DFT results

Formula & Space group & System & Method & Remark & E$_{vac}$ − E$_{F}$ [eV] \\
\hline
RuPdP & F-43m & (110)-oriented surface, slab thickness = 3.9 Å & SCAN+rVV10 & - & 5.0 \\
FeTi2Si2 & P4/mbm & (100) surface, 6.0 Å film & r²SCAN+rVV10 & doubtful & 4.1 \\
Hf$_{5}$Ga & Cmmm & (010)-oriented surface, slab thickness = 13.1 Å & PBEsol & - & 4.3 \\
ZrCuGa & Pnma & (100)-oriented surface, slab thickness = 12.9 Å & LDA & - & 4.9 \\
Sr$_{6}$RhSb$_{2}$ & - & slab cut parallel to the (10-10) plane, approximately 8 Å thick, indexed in the ordered unit cell, with Ca on the outermost Sr sites & PBEsol+D3(BJ)-ATM & - & 3.0 \\
Rh5InAl4 & P4/mmm & (101) surface, 8.7 Å film & PBEsol & - & 4.0 \\
V$_{3}$Al & Cmmm & (010)-oriented surface, slab thickness = 6.4 Å & WC & - & 4.7 \\
Ti$_{3}$Te$_{2}$ & I4/mmm & atomically thin sheet, 3 ML & vdW-DF-cx & - & 4.2 \\
CaScTaIr$_{2}$ & - & slab cut parallel to the (100) plane, thickness ≈ 9 Å, Rh substituted for the outermost Ir & PBEsol & - & 3.5 \\
Sc$_{6}$GeTe$_{5}$ & C2/m & (010)-oriented surface, slab thickness = 6.1 Å & HSEsol & - & 3.2 \\
RuIr4 & R-3m & (10-11) surface, 9.3 Å film & optPBE-vdW & - & 5.4 \\
Fe$_{5}$Co$_{3}$PdNi & P4mm & (110)-oriented surface, slab thickness = 5.7 Å & HSE06 & - & 4.8 \\